Calculated properties

At the DFT-r2SCAN level, Ti2WFe5B2 in P4/mbm shows an electric field gradient Vzz at B of -0.11 ×10²¹ V/m², a boron electric field gradient (EFG) asymmetry parameter of 0.17, a B quadrupolar coupling constant CQ (absolute value) of 0.104 MHz and a highest B NQR frequency of 0.052 MHz.
At the DFT-r2SCAN level, Y2Cu3Al9 in #15 shows an average volume per atom of 16.7 Å³/atom.
According to r2SCAN+U, Cu2NiTeO6 in #24 has an average volume per atom of 10.9 Å³/atom.
At the r2SCAN+rVV10 level, C4H11GaN2S2 in #14 shows a nearest-neighbour N–H distance of 1.02 Å, a nearest-neighbour H–C distance of 1.09 Å, a nearest-neighbour Ga–S distance of 2.27 Å and a nearest-neighbour H–S distance of 2.29 Å.
At the r2SCAN+U+rVV10 shifted to the HSE06 gap level, HgNiCl5 in #15 shows a refractive index at 45° from [001] at a wavelength of 589 nm of 1.93, a refractive index for 589 nm light polarised parallel to the b-axis of 2.36 and a refractive index at 589 nm in a direction 26° from the a axis of 2.49.
According to r2SCAN+rVV10, Cs3YPu2Se6 in #12 has an E_above_hull of 2 meV per atom, an atomisation energy per atom of 4.43 eV per atom and a ρ_calc of 6.05 g/cm3.
According to DFT-r2SCAN, Ba2SrCaO4 in #10 has a me* (10° from [10−1]) of 0.43 m0, a b-axis electron effective mass of 0.64 m0 and a me* (9° from [101]) of 0.71 m0.
At the r2SCAN+U level, RbPuO3 in #221 shows a largest on-site spin moment (sphere-integrated) of 2.81 μB.
At the DFT-r2SCAN level, hilgardite-1A (Ca2B5O9Cl·H2O) in P1 shows a number of 3p electrons per chlorine atom in filled states of 5.7 and a normalized first moment of the occupied Cl 3p projected density of states about the VBM of -1.32 eV.
At the DFT-r2SCAN level, PdVS2 in #160 shows a real permittivity ε′ at 633 nm of 9.0 and an imaginary permittivity ε″ at 633 nm of 14.
At the r2SCAN+rVV10 level, ScGaBr4 in C2/m shows an electron effective mass m* (in-plane) of 1.2 m0, a density of states effective mass for electrons of 8.5 m0, a conduction band effective density of states Nc at 300 K of 6.2e+20 per cm³, a CB1–CB2 separation of 0.74 eV, an effective mass of holes of 0.60 m0 and an in-plane mh* of 0.45 m0.
According to DFT-r2SCAN, NiRh2Pt6 in #12 has a density of states at the Fermi level of 1.08 per eV per atom.
According to DFT-r2SCAN, La4Ni2Au in #9 has a density of states at the Fermi level of 0.86 per eV per atom.
At the r2SCAN+rVV10 level, C8H24Cl4N2Pd in #136 shows a density of states effective mass for electrons of 4.1 m0, a conduction band effective density of states Nc at 300 K of 2e+20 per cm³, a CB1–CB2 separation of 0.00 eV, a hole density-of-states effective mass of 31 m0, an effective density of states in the valence band at 300 K of 4.4e+21 per cm³ and an energy separation between the two highest valence bands of 0.00 eV.
According to DFT-r2SCAN, Y3Rh2Sn3 in P-62m has an absorption cross section per unit volume of a small sphere in water from 400 to 700 nm of 18 μm²/μm³ and an absorption cross section per unit volume of a small sphere in water from 700 to 1350 nm of 4.9 μm²/μm³.
According to DFT-r2SCAN, BaGeS3 in #14 has a non-SOC r2SCAN band gap of 2.76 eV.